Computed values

## TiNiGe (titanium nickel germanide) [Pnma, #62], at the r2SCAN equilibrium geometry, lattice constants ordered b < a < c
LAK results
resistivity–mean free path product for transport along a, constant-λ approximation: 192 ×10⁻¹⁶ Ω m²
ρ₀λ product along b (constant mean free path approximation): 82.2 ×10⁻¹⁶ Ω m²
resistivity–mean free path product for transport along c, constant-λ approximation: 140 ×10⁻¹⁶ Ω m²
ρλ product (constant mean free path, from the direction-averaged conductivity): 122 ×10⁻¹⁶ Ω m²

## gas-phase ion-pair formation e⁻ + AsCl2(NHMe) → AsCl(NHMe)⁺ + Cl⁻ + e⁻
PBE0-D3(BJ)//ωB97X-D3(BJ) results
remark: not checked against measurements
0 K thermochemical limit for the reaction: 6.89 eV

## reaction Al(N(CH3)2)(dmap)* → Al(N(CH3)2)* + dmap* on Al/Ni-terminated NiAl(110), dmap: 1-dimethylamino-2-propoxide
optB88-vdW//rev-vdW-DF2 results
remark: the same calculation in rev-vdW-DF2 missed its lab check; a much lower path may exist; DFT didn't follow the whole path
activation barrier relative to the adsorbed reactant: 1.78 eV

## amorphous SiO2 with 4.1 OH per nm², reaction O-H* + O-W(NtBu)2(NMe2)* → (O)2W(NtBu)2* + HNMe2 (later ligand exchange; following O-H* + W(NtBu)2(NMe2)2 → O-W(NtBu)2(NMe2)* + HNMe2; the grafted W is bonded to one O of the surface), 1.45 nm² cell
rev-vdW-DF2//r2SCAN+rVV10 results
remark: not checked against measurements; may be largely strain; one patch of a glass that a learned potential made
overall reaction energy, products separated: 0.72 eV
reaction energy, final state = products on the surface before desorption: 0.01 eV
product desorption energy: 0.71 eV

## titanium disilicide (TiSi2) [Fddd, #70], migration of the sulfur interstitial, resting state: S_Si + kicked-out Si, ∥ [001] (fastest direction), cell setting a ≤ b ≤ c
PBEsol + harmonic transition-state theory on rescaled r2SCAN geometries and vibrations results
remark: not checked against measurements; most of the impurity would be trapped at vacancies, so a measured diffusivity would be lower
log10 of the diffusion coefficient in m²/s at 100 °C: -20.0
log10 of the diffusion coefficient in m²/s at 400 °C: -13.9
log10 of the diffusion coefficient in m²/s at 800 °C: -11.1
Arrhenius activation energy Ea of diffusion at 400 °C: 1.02 eV
log10 of the diffusion pre-exponential factor D0 (m²/s) at 400 °C: -6.3

## lead at the Σ5 (210)[001] symmetric tilt grain boundary in fcc aluminum, solute replacing Al at 2.9 Å from the GB plane, coverage of 1 atom per 0.89 nm²
r2SCAN meta-GGA results
remark: this method missed its lab check
segregation energy relative to a substitutional site in bulk Al (negative = favorable segregation): -0.25 eV

## amorphous indium gallium zinc oxide with an atomic ratio of In:Ga:Zn = 4:2:3, Zn atom (bonded to 5 O; 3.89 Å from the defect) at an O vacancy holding two H (charge 0; as two H on metals; the missing O was bonded to 3 In; nearest metals In at 2.0 Å, In at 2.2 Å, In at 2.3 Å, Ga at 3.0 Å and Zn at 3.1 Å)
r2SCAN meta-GGA results
remark: not checked against measurements; a learned potential made the glass; with the core hole its sign may differ
Zn 1s BE shift (initial state only) vs. mean Zn BE of the defect-free film: -0.15 eV
change in the atom's initial-state Zn 1s binding energy on introducing the defect: -0.16 eV

## amorphous In-Ga-O with In:Ga = 3:1, In atom (bonded to 6 O; 3.58 Å from the defect) at interstitial H (charge -1; as a hydroxyl; nearest metals In at 2.6 Å, Ga at 2.8 Å, Ga at 2.8 Å, In at 2.9 Å and Ga at 3.0 Å)
HSE06 on r2SCAN geometries results
remark: such values missed their lab check, which had only other elements; a learned potential made the glass; it may ionize in a larger cell; metals trap two of the electrons, and in HSE06 such forms are almost never as stable as charge +1
¹¹⁵In C_Q: -288 MHz

## bare Mo(110), surface Mo atom (bonded to 10 Mo, and to C and Ga of the adsorbate; 0.1 Å above the adsorbate-free surface's top heavy atom; one of 2 alike) beside the adsorbed product of the step GaMe3 → GaMe2* + Me*, coverage 0.89 per nm²
r2SCAN on r2SCAN+rVV10 geometries results
remark: the product may have lower forms
Mo Bader charge (ground state): 0.24 e
Bader charge on core-ionised Mo, counting the hole's positive charge: -0.22 e
CLS_max − CLS_min for Mo 3d5/2 over like atoms (initial state): 0.08 eV

## SiH4 adsorbed on AlN(10-10), with one F on each top Al and one H on each top N, coverage 1.08 per nm², intact
r2SCAN+rVV10 results
remark: not checked against measurements
adsorption energy (negative if bound): -0.30 eV

## Si0.5Ge0.5(100)-(2×1) slab with every dimer atom bonded to a single F, etch step (*Ge)(*GeF)(*Si)SiF + H(g) → (*Ge)(*Si)SiHF + *GeF• (H• breaking the Si-Ge dimer bond, from the Si side), starting geometry around one Si atom: bonds of 1.59 Å (Si-F), 2.36 Å (Si-Si), 2.39 and 2.47 Å (Si-Ge), in a cell of 1.22 nm²
HSE06-D3(BJ)//r2SCAN+rVV10 with a ωB97M-V cluster correction results
remark: not checked against measurements; one random arrangement of the alloy
reaction energy from the separated reactants to the product: -1.95 eV

## niobium disilicide (NbSi2) [P6_222, #180], silicon-on-niobium-site plus niobium monovacancy pair
RPBE + transition-state theory with r2SCAN vibrations results
remark: the same calculation in r2SCAN missed its lab check on diffusion in compounds; a lower path may exist
log10 of the defect diffusivity in the basal plane in cm²/s at 300 °C: -37.5

## H-Ge(100) surface (2×1, 1 H on each dimer atom), etch step (*Ge)2(*GeH)GeH + H2(g) → (*Ge)(*GeH)GeH2 + *GeH (H2 breaking the Ge-Ge back bond), 1.28 nm² surface cell
HSE06-D3(BJ)//r2SCAN+rVV10 results
remark: its k-points omit Γ, so the gap may be too wide
calculated Eg of the thin slab before reaction, surface states included: 1.75 eV
highest occupied level of the slab relative to the vacuum level before reaction: -5.11 eV
E_LUMO − E_vac of the slab before reaction: -3.36 eV
calculated band gap of the thin slab at the transition state, including surface states: 1.06 eV
calculated HOMO–LUMO gap of the thin slab with the reaction products adsorbed, including surface states: 1.78 eV

## amorphous indium gallium zinc oxide with an atomic ratio of In:Ga:Zn = 1:1:2, O atom (neighbours Ga at 1.89 Å (which has 5 O), Zn at 1.97 Å (4 O), Zn at 2.08 Å (5 O), In at 2.18 Å (5 O)), no defects, quench #4, broadening = 1 eV, energy calibrated to expt. ZnO peak
LAK with a full core hole on r2SCAN geometries results
remark: such values missed their lab check; a learned potential made the glass
oxygen K-edge XAS onset (0.25 Mb cross-section threshold): 531.96 eV
center of mass of the O K-edge XAS spectrum between 528 and 548 eV: 538.80 eV
E_peak (O K-edge XAS, peak 1 of 4): 533.9 eV
photon energy of O K-edge absorption peak 2 of 4: 535.5 eV
O K-edge photoabsorption peak location (no. 3 of 4): 539.2 eV
position of the 4th of 4 absorption peaks at the O K edge: 541.7 eV

## NH2/H-terminated Si(100)-(2×1) (one of each per dimer, all NH2 on the same side of the dimer row), band of the symmetric N-H stretch of NH2 bonded to Si (3 modes per cell) at the reacting site before the step N-H* + SiMe3(NMe2) → N-SiMe3* + HNMe2, cell area 1.2 nm²
DFT (PBEsol) results
mean length of the bonds involved in the stretch: 1.024 Å

## gas-phase dissociation AlMe(SiMe3)⁺ → Al(SiMe3)⁺ + CH3
ωB97M-V//ωB97X-D3(BJ) results
remark: not checked against measurements
dissociation energy at 0 K: 3.09 eV

## intermediate in the aqueous cleavage of the Si-O bond of Si(CH2Cl)(OH)2-OSiH3 (a cluster model of a low-k film or a silane's monolayer) by F⁻, 3 further explicit waters, etchant at 1 mol/L, associative path; at this point: adduct
B3LYP-D4/C-PCM results
Si–O distance to the leaving group: 1.743 Å
silicon–fluorine distance in the new bond: 1.779 Å
angle θ between the newly formed bond and the bond to the leaving group (LG): 177 degrees

## gas-phase reaction SnBr4 + HF → SnFBr3 + HBr
PBE0-D3(BJ) results
remark: not checked against measurements; the barrier from the reactants' complex may be much higher
enthalpy of activation at 298 K (one step, relative to separated reactants): 70.7 kJ mol⁻¹
ΔS^‡ of the elementary step at 298 K and 1 bar, vs. separated reactants: -127 J/(mol K)

## a-Si3N4 with an areal density of 4.3 per nm² for NH2 and 4.3 per nm² for NH, TiI4 adsorbed, 1.16 nm² supercell
r2SCAN+rVV10 results
remark: one patch of a glass that a learned potential made; the slab has a lower form
change in surface dipole moment per simulation cell upon adsorption (positive when its positive end faces outward): -0.96 e Å
zero-point vibrational energy correction to E_ads: 0.02 eV
adsorption entropy ΔS_ads at 250 °C and 1 bar, harmonic approximation: -194 J/(mol K)

## the gas-phase reaction Sc(Me-amd)3 → Sc(CH3NC(CH3)NCH2)(Me-amd) + HMe-amd, HMe-amd: N,N'-dimethylacetamidine, Me-amd: N,N'-dimethylacetamidinate
RPBE//PBE0-D3(BJ) results
remark: the same calculation in ωB97M-V missed its lab check on main-group barriers; the saddle lies below the separated products; a bond opens before this saddle, over an unknown barrier
enthalpy barrier at 298 K for one step: 179.3 kJ mol⁻¹

## initially bare RuAl(110), after adsorbing 8.0 O per nm², 1.00 nm² cell
r2SCAN+rVV10 results
remark: a rebuilt layer, which a real surface needn't reach; from a provisional projection; r2SCAN+rVV10's magnetism here may be an artefact
avg. ICOHP(Al–Ru) before modification (intact back bonds, lifted surface Al bound to 3 added O): -2.08 eV
mean ICOHP of unbroken Al–Ru backbonds after surface modification (lifted surface Al bound to 3 added O): -1.43 eV

## gaseous V(OH)4
ωB97M-V//PBE0-D3(BJ) results
spin multiplicity 2S+1 of the electronic ground state: 2

## gas-phase reaction [VF4]2 → 2 VF4
r2SCAN-D4//PBE0-D3(BJ) results
remark: not checked against measurements; a ground state's spin is unsure
heat of dissociation at 298 K: 52.1 kJ mol⁻¹

## gas-phase dissociative electron attachment e⁻ + TiF4(SMe2) → TiF3(SMe2) + F⁻
PBE0-D3(BJ)//ωB97X-D3(BJ) results
remark: not checked against measurements
0 K thermochemical limit for the reaction: 2.08 eV